[r2SCAN molecular dynamics] bare Ge(111), with adatoms and rest atoms (2×2), recoil ejection of Ge from the surface, kick along the outward normal to the Ge atom, which has 3 Ge-Ge bonds to the surface and lies 0.73 Å below the highest atom, 1.66 nm² cell at 0 K, one trajectory after a recoil of 6.187 eV: spin moment inside the atomic spheres of the germanium at 14.36 fs = 0.00 μB, spin moment inside the atomic spheres of the germanium at 27.13 fs = 0.00 μB, spin moment inside the atomic spheres of the germanium at 46.28 fs = 0.47 μB, spin moment inside the atomic spheres of the germanium at 72.24 fs = 0.64 μB, spin moment inside the atomic spheres of the germanium at 106.53 fs = 0.72 μB, spin moment inside the atomic spheres of the germanium at 142.53 fs = 0.75 μB
[r2SCAN molecular dynamics] adsorbate-free Si0.5Ge0.5(100) with p(2×2) dimer buckling, recoil ejection of Ge from the surface, kick 25° from the outward normal at a random open azimuth to the Ge atom, which has 2 Ge-Ge and 1 Ge-Si bonds to the surface and is outermost, 1.22 nm² cell at 0 K, one trajectory after a recoil of 6.7 eV: spin moment inside the atomic spheres of the germanium at 13.9 fs = 0.00 μB, spin moment inside the atomic spheres of the germanium at 28.49 fs = 0.00 μB, spin moment inside the atomic spheres of the germanium at 49.69 fs = 0.38 μB, spin moment inside the atomic spheres of the germanium at 76.74 fs = 0.59 μB, spin moment inside the atomic spheres of the germanium at 108.53 fs = 0.67 μB, spin moment inside the atomic spheres of the germanium at 160.21 fs = 0.72 μB